Simulation summary

ScRh2Pt2In3 (Cm, monoclinic)
functional: HSE
mixing enthalpy with respect to R-3m ScRh4In3 and R-3m ScPt4In3: 3.878 meV atom⁻¹

Sc2PtRh7In6 (Pm, monoclinic)
functional: HSE
mixing enthalpy with respect to R-3m ScRh4In3 and R-3m ScPt4In3: 8.433 meV atom⁻¹